Q: What does optB88-vdW//rev-vdW-DF2 give for the step in which adsorbed CH3C(CH3)NC(CH3)NC(CH2)CH2 and adsorbed O react to give adsorbed CH3C(CH2)NC(CH3)NC(CH2)CH2 and adsorbed OH on Cu(111) (remark: the same calculation in rev-vdW-DF2 missed its lab check)?
A: The activation energy relative to the separately adsorbed reactants is 0.24 eV.

Task: estimate the r²SCAN+rVV10 result for the tetragonal (P42/nmc) phase of HfO2 doped with Ca on 3.12% of cation sites, with 1.56% of the O sites vacant for charge compensation (clamped to the polar phase's (001) plane at -3% biaxial strain, in its own lowest orientation, one quasi-random Hf31CaO63 cell) (remark: not checked against measurements).
Answer: average ion-clamped dielectric constant ε_∞ 4.71

Q: What does rev-vdW-DF2//r²SCAN+rVV10 give for the reaction [C5H7O2]* + Mo(C6H6)2 → [C5H7O2]Mo(C6H6)* + C6H6 at a full inhibitor layer of acetylacetone (enol) (bound by Hacac → C5H7O2* + ½ H2; 2.7 per nm²) on clean W(110) (1.48 nm² cell) (remark: not checked against measurements; a spectator ligand has slipped on or left its metal; a structure isn't fully relaxed)?
A: The reaction energy from the separated reactants to the separated products is 0.11 eV.

Task: estimate the DFT-HSE06 result for interstitial hydrogen in a stack of amorphous Al2O3 sandwiched between Mo(110) electrodes (2.7 Å inside the electrode from interface 1, 8.9×10¹³ per cm²) (remark: one site in one model; not checked against measurements).
Answer: E_form (E_F = electrode Fermi level, μ referenced to molecular H2) 0.35 eV

Task: estimate the ωB97M-V/SMD//B3LYP-D4 result for the aqueous hydrolysis of the Si-N bond of Si(NHSiH3)2(OH)-NHSiH3 (Si3N4 cluster model) assisted by F⁻ (3 further explicit waters, etchant at 1 mol/L, associative path) (remark: this method missed its lab check).
Answer: relative Gibbs energy of the post-reaction complex (25 °C, separated reactants as zero) -18.0 kJ/mol

Task: estimate the PBEsol + Boltzmann transport with a constant mean free path result for TiIrGe (Pnma, orthorhombic) (r2SCAN structure, axes b < a < c) (remark: the same calculation in r2SCAN missed its lab check).
Answer: 295 K ordinary Hall coeff. (low field, B along a, − for electrons, + for holes) -1.39 ×10⁻¹⁰ m³/C, normal Hall coefficient at 295 K (low field along b, negative for n-type conduction) 0.310 ×10⁻¹⁰ m³/C, ordinary part of the weak-field Hall coefficient at 295 K for H//c (R_H < 0 if electron-like) -0.731 ×10⁻¹⁰ m³/C and ordinary R_H at 295 K (low-field limit, directional average, negative if electron-like) -0.604 ×10⁻¹⁰ m³/C

Task: estimate the B3LYP-D4/C-PCM with 12 explicit outer waters result for the aqueous C5HF6O2⁻ ion (singlet; ligand, in any protonation state: hexafluoroacetylacetonate).
Answer: average number of H-bonds donated to outer-shell waters 0.0 and avg. no. of H-bonds accepted from outer H₂O 4

Q: What does DFT-r2SCAN give for a Zn atom (bonded to 4 O; 2.50 Å from the defect) at interstitial H (charge +1; as a hydroxyl; nearest metals Zn at 2.5 Å, In at 2.7 Å, Zn at 2.8 Å, Ga at 3.0 Å and Zn at 3.0 Å) in amorphous phase of In-Ga-Zn-O with 1:3:2 cation stoichiometry (remark: not checked against measurements; a learned potential made the glass; without the cell's charged background, about 0.2 eV higher per unit of positive charge; with the core hole its sign may differ)?
A: The initial-state Zn 1s binding energy relative to the average for zinc in the defect-free film is 0.21 eV and the change in the atom's initial-state Zn 1s binding energy on introducing the defect is 0.38 eV.

Task: estimate the HSE06 (partly with r²SCAN force constants) + T-matrix and Boltzmann transport result for As substituting for N (As_N) in wurtzite aluminum nitride (charge +2, 2 unpaired electrons, no free-carrier scattering, 1e20 defects/cm³, 300 K, relaxation-time approximation) (remark: the same calculation in r2SCAN missed its lab check on dopants that give free carriers; the defect's scattering is probably a little low; leaves out scattering by the defect's spin or reorientation; rough, as its electronic state depends on the k-points).
Answer: frequency below which phonons carry 50% of the heat 6.3 THz and phonon MFP Λ at κ_cum/κ_L = 50% 38 nm

Task: estimate the r²SCAN+rVV10 result for SO2 adsorbed on Si0.5Ge0.5(100)-(2×1), with one H on each dimer atom (coverage 0.82 per nm², intact) (remark: one random arrangement of the alloy).
Answer: net QTAIM charge of the adsorbate -0.10 e and vacuum energy level shift on adsorption 0.12 eV

Task: estimate the LDA on PBEsol geometries result for randomly placed Al vacancies in Al8Mo3 (C2/m) (6.1 per 100 lattice sites, or 8% of the Al sites).
Answer: DOS at E_F 0.32 states/(eV atom)

Task: estimate the r²SCAN+rVV10 result for the reaction [C5H9O2]* + MoO2Cl2 → Cl* + [C5H9O2]MoO2Cl* at a full inhibitor layer of pivalic acid (bound by tBuCOOH → C5H9O2* + ½ H2; 3.9 per nm²), less one molecule per cell, on clean TiN(100) (1.78 nm² cell) (remark: an unconfirmed saddle; other bonds change too).
Answer: length of the reacting Mo–O bond in the transition-state structure 1.97 angstrom, length of the reacting Cl–Ti bond in the transition-state structure 2.40 angstrom and length of the reacting Mo–Cl bond in the transition-state structure 3.45 angstrom

Q: What does r²SCAN+rVV10 on rev-vdW-DF2 geometries give for an ordered monolayer of the aminosilane C22H49NSi (O-H* + R-SiMe2(NMe2) → O-SiMe2R* + HNMe2, R = octadecyl) on (0001)-oriented α-Al2O3 with a hydroxylated surface (15.3 bridging OH sites/nm²) (2.04 molecules per nm², 2 per cell) (remark: not checked against measurements)?
A: The reaction energy per molecule relative to the uncoated surface and gas-phase molecules (negative = favorable) is -1.55 eV.

Q: What does r²SCAN-D4/SMD//B3LYP-D4 with 12 explicit outer waters give for the reaction [As(OH)3] + Cl⁻ + H⁺ ⇌ [AsCl(OH)2] + H2O in aqueous solution (remark: not checked against measurements, and ωB97M-V/SMD's mean absolute error on binding constants is 1.8 log units; a structure keeps a stray imaginary mode)?
A: The log10 equilibrium constant (25 °C) is -3.9.

Task: estimate the rev-vdW-DF2 result for SiH4 on Co/Si-terminated CoSi(100) with 8.5 preadsorbed Cl atoms/nm² (1.17 nm² cell) (remark: this method missed its lab check on clean surfaces; the surface itself rearranges; it may split as it lands; it binds differently on the clean surface).
Answer: change in adsorption energy relative to the clean surface (positive = weaker binding) 0.87 eV

Q: What does PBEsol ΔSCF on r²SCAN+rVV10 geometries give for a Si atom (in C3H9Si; bonded to 3 C, and to O of the surface) of reacted SiMe3Cl (split into C3H9Si (on O) and Cl (on Zn)) on (0001)-oriented wurtzite-phase ZnO, surface-hydroxylated to 5.6 bridging OH groups/nm² (coverage 0.92 per nm²) (remark: its lab check passed, but had no case like this; the slab has an unscreened polarization field; the slab's own field lowers the top's lines by roughly 0.2 eV against the substrate's; other products may be lower)?
A: The Si 2p3/2 core-level binding energy (CLBE, from the surface's pre-adsorption vacuum level, aligned to one measured peak) is 103.52 eV.